DFT results

We ran DFT (r2SCAN) on yttrium iridium germanide (Y2IrGe2) [#12] and found that its mean atomic volume is 20.7 Å3/atom.